Simulation summary

Task: estimate the PBE0-D3(BJ) result for the gas-phase reaction Ti(NEtMe)4 + NH3 → Ti(NH2)(NEtMe)3 + HNEtMe.
Answer: imaginary frequency of the transition state (absolute value) 1191 1/cm, N-H distance of the breaking bond at the TS 1.272 angstrom, Ti-N distance of the breaking bond at the TS 2.214 angstrom, length of the incipient N-H bond at the first-order saddle point 1.293 angstrom and length of the incipient Ti-N bond at the first-order saddle point 2.252 angstrom

Task: estimate the PBE0-D3(BJ) result for the gas-phase reaction MnCp2 + HF → MnCpF + CpH (remark: a ground state's spin is unsure).
Answer: imaginary frequency of the transition state (absolute value) 896 1/cm, F-H distance of the breaking bond at the TS 1.203 angstrom, Mn-C distance of the breaking bond at the TS 3.142 angstrom, length of the incipient C-H bond at the first-order saddle point 1.368 angstrom and length of the incipient Mn-F bond at the first-order saddle point 2.025 angstrom

Task: estimate the PBE0-D3(BJ) result for the gas-phase reaction AlH2(OiPr) → AlH + iPrOH.
Answer: imaginary frequency of the transition state (absolute value) 1511 1/cm, Al-H distance of the breaking bond at the TS 1.723 angstrom, Al-O distance of the breaking bond at the TS 1.832 angstrom and length of the incipient O-H bond at the first-order saddle point 1.307 angstrom

Q: What does PBE0-D3(BJ) give for the gas-phase reaction Se(OiPr)2 → Se(OH)(OiPr) + propene?
A: The imaginary frequency of the transition state (absolute value) is 1325 1/cm, the C-H distance of the breaking bond at the TS is 1.295 angstrom, the O-C distance of the breaking bond at the TS is 2.155 angstrom and the length of the incipient O-H bond at the first-order saddle point is 1.347 angstrom.

Q: What does PBE0-D3(BJ) give for the gas-phase reaction BMe2(vinyl) → BHMe2 + C2H2?
A: The imaginary frequency of the transition state (absolute value) is 160 1/cm, the C-H distance of the breaking bond at the TS is 1.996 angstrom, the B-C distance of the breaking bond at the TS is 1.839 angstrom and the length of the incipient B-H bond at the first-order saddle point is 1.227 angstrom.

Task: estimate the PBE0-D3(BJ) result for the gas-phase reaction Ta(NEt2)5 + H2O → Ta(NEt2)4(OH) + HNEt2.
Answer: imaginary frequency of the transition state (absolute value) 636 1/cm, O-H distance of the breaking bond at the TS 1.117 angstrom, Ta-N distance of the breaking bond at the TS 2.265 angstrom, length of the incipient N-H bond at the first-order saddle point 1.436 angstrom and length of the incipient Ta-O bond at the first-order saddle point 2.309 angstrom

Task: estimate the PBE0-D3(BJ) result for the gas-phase reaction Si5H12 + HF → Si(SiH3)3F + SiH4.
Answer: imaginary frequency of the transition state (absolute value) 1105 1/cm, F-H distance of the breaking bond at the TS 1.257 angstrom, interatomic distance of the breaking silicon-silicon bond in the transition structure 2.612 angstrom, length of the incipient Si-H bond at the first-order saddle point 1.752 angstrom and length of the incipient Si-F bond at the first-order saddle point 2.020 angstrom

Q: What does ωB97M-V give for the gas-phase reaction TaEt5 → TaHEt4 + C2H4?
A: The imaginary frequency of the transition state (absolute value) is 76 1/cm, the C-H distance of the breaking bond at the TS is 2.056 angstrom, the Ta-C distance of the breaking bond at the TS is 2.631 angstrom and the length of the incipient Ta-H bond at the first-order saddle point is 1.784 angstrom.